Simulation summary

CsGeSb (P3m1)
functional: GGA-PBEsol
C44: 19.33 GPa
Poisson's ratio (Voigt–Reuss–Hill average): 0.268
polycrystalline longitudinal sound velocity: 3.056 km/s
isotropic aggregate VS: 1.720 km/s
elastic Debye temperature θD: 174.3 K

Fe₃InAl₂ (P4/mmm)
functional: PET-OMat-S (machine-learned potential)
C44: 74.72 GPa
Poisson's ratio (Voigt–Reuss–Hill average): 0.262
polycrystalline longitudinal sound velocity: 5.253 km/s
isotropic aggregate VS: 2.982 km/s
elastic Debye temperature θD: 414.2 K

Cd₅ZnSe₄Te₂ (P3m1)
functional: GGA-PBEsol
C44: 12.72 GPa
Poisson's ratio (Voigt–Reuss–Hill average): 0.362
polycrystalline longitudinal sound velocity: 3.442 km/s
isotropic aggregate VS: 1.600 km/s
elastic Debye temperature θD: 174.5 K

Mg4CuAg2 (R-3m)
functional: SevenNet-0 (machine-learned potential)
C44: 12.83 GPa
Poisson's ratio (Voigt–Reuss–Hill average): 0.365
polycrystalline longitudinal sound velocity: 3.847 km/s
isotropic aggregate VS: 1.772 km/s
elastic Debye temperature θD: 221.0 K

CdZn₄S₅ (R3m)
functional: Stillinger-Weber (force field)
C44: 25.03 GPa
Poisson's ratio (Voigt–Reuss–Hill average): 0.336
polycrystalline longitudinal sound velocity: 5.262 km/s
isotropic aggregate VS: 2.616 km/s
elastic Debye temperature θD: 318.1 K

BaSrZn₂Si₂ (P3̄m1)
functional: PET-OMat-S (machine-learned potential)
C44: 30.52 GPa
Poisson's ratio (Voigt–Reuss–Hill average): 0.200
polycrystalline longitudinal sound velocity: 4.524 km/s
isotropic aggregate VS: 2.771 km/s
elastic Debye temperature θD: 308.2 K

MgMn₄Se₂Te₃ (I4̄m2)
functional: SevenNet-0 (machine-learned potential)
C44: 12.48 GPa
Poisson's ratio (Voigt–Reuss–Hill average): 0.386
polycrystalline longitudinal sound velocity: 3.621 km/s
isotropic aggregate VS: 1.561 km/s
elastic Debye temperature θD: 169.1 K

In₄Al₂PBi₅ (P3m1)
functional: GGA-PBEsol
C44: 14.04 GPa
Poisson's ratio (Voigt–Reuss–Hill average): 0.318
polycrystalline longitudinal sound velocity: 3.104 km/s
isotropic aggregate VS: 1.605 km/s
elastic Debye temperature θD: 165.7 K